First-principles data

- RbKSnS2 in Pnma: r2SCAN+rVV10 net spin moment 0.00 μB/atom
- As4ClCsO6 in P6/mmm, No. 191: DD-r2SCANH with spin-orbit coupling computed E_gap 6.02 eV